Computed values

Within HSEsol, Be₄Ge₅Sb₆Te [F4̄3m] is found to have a V/N of 23.9 Å3/atom.
Within r2SCAN+U, Ti₂O₃ [Pbcn] is found to have a largest atom-resolved magnetic moment of 0.68 μ_B, a μ0M of 0.00 T and an energetic preference for ferromagnetism over the lowest-lying alternative ordering of -19 meV per magnetic atom.
Within PBEsol, Ni₂Pd₁₁InTe₄ [P4/mmm] is found to have a B0 of 120 GPa.
Ni₂VSi [P6₃/mmc] was studied in r2SCAN, where its total magnetic moment per atom equals 0.00 Bohr magnetons per atom.
Within r2SCAN, W₄Si₃ [I4/mcm] is found to have a mass density of 13.78 g/cm3, an E_hull (compound itself excluded from the hull) of 268 meV/atom, a cohesion energy of 6.49 eV per atom and an electronic density of states at the Fermi level N(EF) of 0.54 per eV per atom.
Within r2SCAN, the (311) spinel CdCr₂S₄ surface [Fd3̄m] is found to have a surface energy γ of 0.93 J/m2.
Ba2MoO4 [I4/mmm] was studied in PBEsol+DMFT at 600 K, where its magnetic-ion contribution to the states at the poorer edge of that gap equals 0.00 %.
Within PBEsol, NiPd₆Sn [P4/mmm] is found to have a largest atom-resolved magnetic moment of 0.76 μ_B, a μ0M of 0.00 T, an absolute value of the spin polarization at EF of 0.00 % and an energetic preference for ferromagnetism over the lowest-lying alternative ordering of -4 meV per magnetic atom.
Within r2SCAN+U+rVV10, MnSnVO₆ [Pca2₁] (remark: the magnetic order is undecided) is found to have a largest atom-resolved magnetic moment of 3.17 μ_B, a μ0M of 0.49 T and an energetic preference for ferromagnetism over the lowest-lying alternative ordering of 0.0 meV per magnetic atom.
Within r2SCAN, Zr₂CuSi [C2/m] is found to have a mass density of 6.40 g/cm3, an E_hull (compound itself excluded from the hull) of 68 meV/atom, a cohesion energy of 5.57 eV per atom and an electronic density of states at the Fermi level N(EF) of 0.60 per eV per atom.
HgGa₂SnAs₄ [I4̄] was studied in r2SCAN+rVV10, where its computed band gap equals 0.00 eV.
Within HSE06+D3, Li₄MnTe₃ [P3̄m1] is found to have a computed band gap of 2.24 eV.